DFT results

r2SCAN on r2SCAN+rVV10 geometries predicts that a surface Ti atom (bonded to 2 F and 4 O, and to O of the adsorbate; 1.4 Å below the adsorbate-free surface's top heavy atom) beside intact adsorbed iPrOH on fluorinated anatase TiO2(101), with 5.2 terminal F and 5.2 bridging F per nm² (adsorbate coverage of 0.86 per nm²) (remark: less sure, as electrons probably drifted into a level that the hole pulls down) has a Bader charge on Ti in the core-hole state, including the charge of the hole of 2.17 e.